DFT results

compound & space group & case & functional & remark & result \\
\hline
transition state of the gas-phase abstraction Ru(MeCp)2 + OH → Ru(cyclo[C(CH2)CHCHCHCH])(MeCp) + H2O & - & along the doublet reaction coordinate & ωB97X-D3(BJ) & - & imaginary-mode wavenumber (magnitude) 962 cm-1; total Hirshfeld charge of the reactant 1 fragment 0.12 e; fragment spin population of reactant 1 0.37 \\
amorphous Ga-Zn oxide (Ga:Zn = 1:1) & - & Ga atom (neighbours O at 1.81, 1.86, 1.87 and 1.92 Å; nearest metal Ga at 3.04 Å; 4.73 Å from the defect) at an O vacancy holding one H (charge 0; as H on metal; the missing O was bonded to 1 Ga and 3 Zn; nearest metals Zn at 1.8 Å, Zn at 1.9 Å, Ga at 1.9 Å, Ga at 2.9 Å and Zn at 3.0 Å) & HSE06 on r²SCAN geometries & not checked against measurements; a learned potential made the glass; it may ionize in a larger cell; this method's Ga and In couplings were 30 to 70% too small in two measured radicals; the isotropic part lacks core polarization; this form is never the stable one in HSE06 & isotropic average Tr(A)/3 of the ⁶⁹Ga hyperfine tensor 111 MHz; smallest-magnitude principal value of the ⁶⁹Ga hyperfine tensor 109 MHz; principal ⁶⁹Ga HFCC (middle in magnitude) 109 MHz; gallium-69 principal hyperfine parameter A of largest magnitude 115 MHz \\
Mo(C$_{6}$H$_{6}$)$_{2}$ on the Si-terminated tetragonal MoSi$_{2}$(112) surface at an initial Mo coverage of 19.4 atoms/nm² & - & supercell area of 1.65 nm² & rev-vdW-DF2 & this method missed its lab check on clean surfaces; the surface itself rearranges; an adsorbed state may be short-lived; it binds differently on the clean surface & adsorption energy relative to that on the clean surface (positive = destabilized) -5.51 eV \\
C at a subsurface interstitial site of Ru(10-11) & - & 1.5 C atoms/nm², lowest-energy site 2.15–4.3 Å below the surface & rev-vdW-DF2 & this method missed its lab check on pure metals & E$_{abs}$(C) relative to gas-phase CH$_{4}$ minus 2 H$_{2}$ (negative = energetically favorable) 2.54 eV; energy relative to adsorbed C 2.05 eV \\
B on Si's site with added H near the interface of nitrided SiO2 on 4H-SiC(11-20) & - & distance 1.9 Å from interface 1 into 4H-SiC & r²SCAN & one site in one model; not checked against measurements & energy to release H into an interstitial site 6.8 Å into 4H-SiC, Fermi level at the 4H-SiC valence-band maximum 2.71 eV; binding energy (bound if positive) versus interstitial H at a depth of 6.8 Å in 4H-SiC, Fermi energy at mid-gap of 4H-SiC 3.11 eV; E$_{b}$ (positive = bound) vs. H_i at 6.8 Å depth in 4H-SiC, E$_{F}$ = E$_{CBM}$ of 4H-SiC 0.67 eV \\
step ZrBr$_{4}$* + H* → ZrBr$_{3}$* + HBr* on ZrSi$_{2}$(021) in the setting with c < a < b, Si-terminated & - & - & harmonic transition-state theory on rev-vdW-DF2 & this method missed its lab check on barriers; the path's real top is probably higher; only an estimate, as no saddle converged & log10 of the forward rate constant in site⁻¹ s⁻¹ at 200 °C and unit coverages -8.8; log10 of the forward rate constant in site⁻¹ s⁻¹ at 300 °C and unit coverages -4.8; log10 of the forward rate constant in site⁻¹ s⁻¹ at 400 °C and unit coverages -2.0; log10 of the reverse rate coefficient in s⁻¹ per surface site at 300 °C, for unit coverages of the reacting species 4.4 \\
3C-silicon carbide & - & Li substitutional on C (Li$_\text{C}$), +1 charge state with 2 unpaired electrons, Li displaced to an interstitial-like position next to a vacancy & HSE & from a small supercell, whose images affect the defect strongly & distance r(Li–Si) to the 7th nearest Si (counting atoms neighbouring Li or its site before relaxation) 3.42 Å \\
(0001) surface of β-Si$_{3}$N$_{4}$ covered by 6.0 NH$_{2}$ and 6.0 NH per nm² & - & reaction N-H* + HfI4 → N-HfI3* + HI (first ligand exchange), 1.50 nm² supercell & transition-state theory on ωB97M-V//r²SCAN+rVV10 & r2SCAN+rVV10 missed its lab check on barriers; a lower path may exist; the products lie above the transition state & log10[k(100 °C)/s⁻¹], starting from the adsorbed state 5.0; log10[k(200 °C)/s⁻¹], starting from the adsorbed state 6.5; log10[k(300 °C)/s⁻¹], starting from the adsorbed state 7.5; log10[k(400 °C)/s⁻¹], starting from the adsorbed state 8.2 \\
CHCCHCHCC adsorbed on Rh(100) & - & - & r²SCAN+rVV10//rev-vdW-DF2 & the same calculation in rev-vdW-DF2 missed its lab check & formation energy ΔE$_{f}$ with respect to gaseous CH$_{4}$ and H$_{2}$ 5.84 eV \\
MoO$_{2}$Cl$_{2}$ adsorbate on a (111) diamond face whose top carbon atoms each carry one hydrogen atom & - & adsorbed as the whole molecule, 1.14 per square nanometre & r²SCAN+rVV10 & the gap nearly closes, so it's sensitive to the cell and method & net charge of the adsorbed species by Bader partitioning -0.13 e; vacuum energy level shift on adsorption 0.71 eV \\
reaction Cu(hfac)(vtms)(g) + 7/6 [AlH(CH3)2]3(g) → CuAl2(s) + Al(hfac)(CH3)2(g) + 1/2 Al(CH3)3(g) + vtms(g) + 7/2 CH4(g) & - & hfac: hexafluoroacetylacetonate, vtms: vinyltrimethylsilane, SiC5H12 & optB88-vdW//rev-vdW-DF2 & this method missed its lab check, putting depositions too far uphill & ΔE$_{el}$ for the reaction -2.89 eV; reaction free energy at 200 °C with each gas at 1 bar -4.99 eV; reaction free energy at 300 °C with each gas at 1 bar -5.45 eV; reaction free energy at 400 °C with each gas at 1 bar -5.90 eV \\
initially clean anatase TiO$_{2}$(001) after adsorption of 0.8 HBr/nm² & - & 1.28 nm² supercell & RPBE//r²SCAN+rVV10 & a rebuilt layer, which a real surface needn't reach; the starting surface has a lower form & vacuum level offset between the modified and unmodified surfaces (modified minus unmodified), referenced to the bulk-like region of the slab 0.58 eV \\
hydroxylated m-HfO$_{2}$(-111) with 2.3 terminal and 2.3 bridging OH groups per nm² & - & band of the C-C stretch of CH2 bonded to C and Si (mixed with the rock of CH3 bonded to C; wag of CH2 bonded to C and Si; the higher in wavenumber of 2 such; one mode per cell) at the reacting site after the step O-H* + Si(nPr)Cl3 → O-Si(nPr)Cl2* + HCl, 1.3 nm² surface cell & rev-vdW-DF2 & such values missed their lab check in r2SCAN+rVV10; the product may have lower forms & harmonic frequency 1054 cm-1 \\
tungsten & Im-3m, cubic & substitutional Ge on the W site at the 1/2⟨111⟩ edge dislocation, b = 1/2⟨111⟩, line direction ⟨112⟩, slip plane (110), defect spacing of 7.7 Å along the line & GGA-PBEsol & - & distance r from the core center, most stable site 0.7 Å \\
near-interfacial oxygen vacancy in the HfO$_{2}$/Si(001) system & - & 1.1 Å into the amorphous HfO2 from interface 1, the upper (001) face of Si against HfO2, total charge 0, reaction: the O vacancy + H2 → 2 H on its cations & r²SCAN + harmonic transition-state theory & one path at one site in one model; the bonds that change differ from those named; more than one step, with one saddle converged; only H's modes are counted; no tunnelling; not checked against measurements & kinetic isotope effect on the reverse rate constant, k$_{H}$/k$_{D}$, at 125 °C 1.9; kinetic isotope effect on the reverse rate constant, k$_{H}$/k$_{D}$, at 400 °C 1.6 \\
Ga vacancy near the pseudomorphic Al$_{0.5}$Ga$_{0.5}$N/GaN(0001) interface & - & 4.2 Å into the GaN from interface 2 (N-face (000-1) GaN against Al$_{0.5}$Ga$_{0.5}$N), site bonded to 4 N & HSE & one site in one model; the defect moves or rebonds away from this site; a broken-symmetry spin state; this method missed its lab check & disproportionation energy U_eff for 2 D^q → D^(q+1) + D^(q−1), q = +2 -0.01 eV; disproportionation energy U_eff for 2 D^q → D^(q+1) + D^(q−1), q = +1 -0.23 eV \\
amorphous Ga-Zn oxide (Ga:Zn = 1:2) & - & Ga atom (neighbours O at 1.81, 1.89 and 1.90 Å; H at 1.62 Å; nearest metal Ga at 2.98 Å; 1.62 Å from the defect) at an O vacancy holding one H (charge +1; as H on metal; the missing O was bonded to 1 Ga and 3 Zn; nearest metals Ga at 1.8 Å, Zn at 2.3 Å, Zn at 2.4 Å, Zn at 2.5 Å and Zn at 3.6 Å) & r²SCAN & not checked against measurements; a learned potential made the glass; without the cell's charged background, about 0.2 eV higher per unit of positive charge; with the core hole its sign may differ & Ga 1s BE shift (initial state only) vs. mean Ga BE of the defect-free film 0.58 eV; ΔE$_{B}$(Ga 1s, initial state) with respect to the same site in the defect-free cell 0.07 eV \\
unsupported (-111) nanosheet comprising 6 cationic layers of m-HfO$_{2}$ (P21/c) & - & with 2 H2O taken up on each face, doped with 1 La for Hf and 1 interstitial H per 44 Å² cell, dopants in the outermost cation layer & r²SCAN on r²SCAN+rVV10 geometries & not checked against measurements; sensitive to the arrangement of H & vacuum-level step change ΔΔE_vac (doped minus undoped, dopant side minus opposite side) -0.20 eV \\
Si(100) 2×1 with both atoms of every dimer bearing one Cl & - & etch step Cl(g) → Cl (on its neighbour Si), with none of the surface's bonds parted (the first reaction of Cl• near the C-Si back bond of (*Si)2(*SiCl)CCl; C in place of the reacting Si atom), 1.18 nm² supercell & r²SCAN+rVV10 & not checked against measurements; a structure isn't fully relaxed; its electronic state is in doubt; without the halogen atom's spin-orbit coupling & ΔE$_{rxn}$ (separated reactants → product) -1.52 eV \\
α-cristobalite SiO$_{2}$(101) with a single-silanol density of 4.9 nm⁻² & - & band of the antisymmetric N-H stretch of NH2 bonded to Hf (one mode per cell) at the reacting site after the step O-HfBr3* + NH3 → O-HfBr2(NH2)* + HBr (earlier: HfBr4 binds at O-H and loses Br as HBr), 1.6 nm² surface cell & GGA-PBEsol & such values missed their lab check in r2SCAN+rVV10; another conformer than in r2SCAN+rVV10; the product may have lower forms & harmonic frequency 3478 cm-1 \\
bare Al(111) & - & ordered monolayer of the thiol C10H5F17S (R-SH → RS* + ½ H2, R = 1H,1H,2H,2H-perfluorodecyl), 2.42 molecules per nm², 1 per cell & BEEF-vdW on rev-vdW-DF2 geometries & not checked against measurements; a thicker slab binds a little more weakly & grafting energy per molecule from the vapour onto the ungrafted surface (favourable when negative) -1.84 eV \\
wurtzite Al0.75Sc0.25N with Ca on 4.17% of the cation sites and Si on 4.17% of the cation sites & - & stress-free, one quasi-random Al32Sc12Si2Ca2N48 cell, lowest unconstrained path found for polarization reversal in 48 formula units & r²SCAN+rVV10 & - & transition-state cell volume normalised by the number of cation sites 23.11 Å^3; transition-state c/a ratio 1.546; calculated E$_{gap}$ (at the transition state) 3.13 eV \\
the reaction HCOOH* → CHOH* + O* on Ir(111) precovered with 2.9 PF3 per nm² & - & 1.03 nm² cell & optB88-vdW//rev-vdW-DF2 & the same calculation in rev-vdW-DF2 missed its lab check on clean surfaces' barriers & activation energy (E$_{a}$) relative to the adsorbed reactant state 1.00 eV; reverse activation barrier from the separately adsorbed products 0.75 eV; transition-state destabilization relative to the clean surface, both energies referenced to the gas (positive = less stable) 0.02 eV \\
pristine (10-10) face of AlN & - & ordered monolayer of C6H6O (R-OH → RO* + H*, R = phenyl, H* on a surface anion), packing density 4.32 molecules/nm², 2 per supercell & rev-vdW-DF2 & this kind of calculation missed its lab check & coating thickness t (highest atom of the surface before coating to highest atom of the monolayer, H ignored) 5.0 Å \\